Calculations on a Ga dangling bond with three N back-bonds and added OH near the Si3N4 interface on the polar faces of Al0.25Ga0.75N (depth 0.6 Å in Al0.25Ga0.75N from interface 1 between metal-polar (0001) Al0.25Ga0.75N and Si3N4) with r²SCAN (remark: one site in one model; the site was built around H, so may be tight; a lower structure may be missing; the passivant also bonds to other atoms; its depth differs with its charge; not checked against measurements) yield a binding energy (positive if bound) relative to a free OH radical (charge 0 before and after) of 5.51 eV and a binding energy (positive if bound) relative to a free OH radical (Fermi level at mid-gap of Al0.25Ga0.75N) of 4.77 eV. Calculations on a Si dangling bond (backed by three Si, a centre of the Pb family) with added OH near the interface of SiO2 on Si(001) (model 3) (0.9 Å into the Si from interface 1) with HSE (remark: one site in one model; the site was built around H, so may be tight; a lower structure may be missing; the passivant also bonds to other atoms; its rebonding leaves an atom further out short of a bond; its depth differs with its charge; not checked against measurements) yield a binding energy (positive if bound) relative to a free OH radical (charge +1 before and after) of 3.76 eV.